DFT results

r2SCAN+D3(BJ) gives a two-dimensional structure of ZnSbI (Cmcm, #63) (1L) a cleavage energy of 0.21 J/m2.

rev-vdW-DF2 predicts that a two-dimensional structure of NbZr3S8 (R-3m, #166) (2 ML) has a cleavage energy of 0.37 J/m2.

rVV10 gives a two-dimensional structure of NiTeS (P3m1, #156) (1L) a cleavage energy of 0.88 J/m2.

HSE06+D3 gives a two-dimensional structure of Ga2In2Se3Te (Pm, #6) (1L) a cleavage energy of 0.12 J/m2.